Calculated properties

Crystal; Space group; System; Functional; Result
tetragonal Y2Pd3ZnSi4; P-4m2, No. 115; Cu_{Pd} center (5-fold site), site fraction 1/12; hybrid DFT (HSE06); average DOS within approximately ±0.4 eV of the Fermi level 0.275 states/eV per atom
cubic InCoSb; F-43m, No. 216; neutral In_{Co} center, simulation box of 24 atoms; r2SCAN+rVV10; average DOS within approximately ±0.4 eV of the Fermi level 0.386 states/eV per atom
SrCaSn6; R-3m; -; DFT-PBEsol; average DOS within approximately ±0.4 eV of the Fermi level 0.459 states/eV per atom
hexagonal Co2Al5; P63/mmc, No. 194; Ga_{Al} center (next to 10 Al and 3 Co), site fraction 1/20; vdW-DF-cx; average DOS within approximately ±0.4 eV of the Fermi level 0.282 states/eV per atom
tetragonal ScNb2Si2; P4/mbm, No. 127; -; hybrid DFT (HSE06); average DOS within approximately ±0.4 eV of the Fermi level 0.336 states/eV per atom
hexagonal ZrNbN2; P63mc, No. 186; -; WC; average DOS within approximately ±0.4 eV of the Fermi level 0.394 states/eV per atom
tetragonal Pd2AuCu3; P4/mmm, No. 123; Zn_{Pd} center, site fraction 1/8; DFT (r2SCAN); average DOS within approximately ±0.4 eV of the Fermi level 0.281 states/eV per atom
orthorhombic ordered Hf0.25Zr0.75Bi; Pmmn, No. 59; Sn_{Bi} center (site 1 of 3), site fraction 1/16; DFT (LDA); average DOS within approximately ±0.4 eV of the Fermi level 0.609 states/eV per atom
tetragonal Nb2VAu2; I4/mmm, No. 139; Mn_{V} center, site fraction 1/5; DFT (r2SCAN); average DOS within approximately ±0.4 eV of the Fermi level 0.651 states/eV per atom
monoclinic MoAl4; Cm, No. 8; Cd_{Mo} center (10-fold site), site fraction 1/6; BEEF-vdW; average DOS within approximately ±0.4 eV of the Fermi level 0.311 states/eV per atom
rhombohedral LaNiAl4Ge2; R-3m, No. 166; -; AM05; average DOS within approximately ±0.4 eV of the Fermi level 0.257 states/eV per atom
triclinic Ir8SiO15; P1, No. 1; well-separated dopants; DFT (LDA); average DOS within approximately ±0.4 eV of the Fermi level 0.570 states/eV per atom
MnCu2Ga; P4/mmm; -; DFT (r2SCAN); "average DOS within approximately ±0.4 eV of the Fermi level 0.364 states/eV per atom; max. atomic spin moment ms 3.635 μ_B"
omega-phase titanium; -; -; vdW-DF-cx; average DOS within approximately ±0.4 eV of the Fermi level 1.208 states/eV per atom
tetragonal Mg2HfIn; P4/mmm, No. 123; -; DFT (r2SCAN); average DOS within approximately ±0.4 eV of the Fermi level 0.416 states/eV per atom
La2Rh3PdGa4; C222; Ge substituting for Ga (site 1 of 3), 1 in 12; DFT (r2SCAN); average DOS within approximately ±0.4 eV of the Fermi level 0.597 states/eV per atom